Q: What does rev-vdW-DF2 give for atomic O adsorbed on Ru(10-15) precovered with 0.6 cymene per nm² (1.69 nm² cell, cymene: p-cymene) (remark: the search may have missed a lower arrangement of the layer)?
A: The shortest O–Ru bond length between adsorbate and surface is 1.89 Å.